Computed values

Calculations on intermetallic AuAg$_{5}$Zn$_{6}$ (100) (C2/m) (13.5 Å film) with PET-MAD-S 1.6 (machine-learned potential) (remark: doubtful) yield a surface energy γ of 0.93 J m-2. With BEEF-vdW, we obtain for Ru2RhPt (P4mm) a ΔH$_{f}$ of 0.00 eV per atom. With r2SCAN meta-GGA, we obtain for tantalum on the zirconium site (12-fold site) in zirconium copper silicide Zr$_{3}$Cu$_{4}$Si$_{4}$ (C2/m) (1 in 9) a ΔE$_{sub}$ of 1.52 eV. With HSE06 hybrid DFT, we obtain for InGa$_{4}$AsSb$_{4}$ (100) (Imm2) (4.3 Å film) a mean nearest-neighbor separation of 2.557 Å, a slab thickness d between the centres of the outermost atoms of 3.212 Å and a smallest interatomic separation of 2.444 Å. Calculations on a thin (100)-oriented layer of intermetallic YZnGa$_{3}$ (about 8 Å thick, with Al for the outermost Ga) with HSE06 hybrid DFT yield an E$_{vac}$ − E$_{F}$ of 4.28 eV. With r2SCAN+rVV10, we obtain for intermetallic TiPdNiSn (110) (F-43m) (6.6 Å film) an E$_{vac}$ − E$_{F}$ of 4.54 eV. With HISS, we obtain for the (001) face of titanium zinc nitride Ti$_{3}$Zn$_{2}$N (P4$_{1}$32) (5.1 Å film) (remark: doubtful: it includes the strain energy of another functional's geometry) a surface energy γ of 2.29 J m-2. Calculations on the (001) face of scandium oxide Sc$_{4}$O$_{5}$ (I4/m) (8.6 Å film) with r2SCAN meta-GGA yield a density of states within about 0.2 eV of the Fermi energy of 0.335 states/eV per atom. Calculations on ordered PbS$_{0.25}$Se$_{0.75}$ (C2/m) with HSE06 hybrid DFT yield an atomic volume of 28.6 Å3/atom. Calculations on Nb2Co3Al (P63/mmc) with r2SCAN meta-GGA yield a density of states within about 0.4 eV of the Fermi energy of 1.193 states/eV per atom. Calculations on silver on the copper site in intermetallic ZrNiCuAl (F-43m) (1 in 8) with HSE06 hybrid DFT (remark: doubtful: it includes the strain energy of another functional's geometry) yield a ΔE$_{sub}$ of 0.80 eV. With r2SCAN+D3(BJ), we obtain for a neutral copper self-interstitial in intermetallic LaCu$_{2}$Zn$_{2}$ (I4/mmm) (25-atom cell) a density of states within about 0.4 eV of the Fermi energy of 0.556 states/eV per atom.